Calculations on interstitial B at the coincidence interface of Al3Sc(111) with Si-terminated 3C-SiC(111) (areal solute density 1/1.16 nm⁻², commensurate 4:13 surface cells, θ = 13.9°, ε(SiC) = 4.1%, 4.1%) with RPBE (remark: not checked against measurements; an idealized interface, with no sites tried inside the SiC) yield an E_seg at the most stable site, relative to a bulk Al3Sc interstitial site (negative = bound) of -0.86 eV.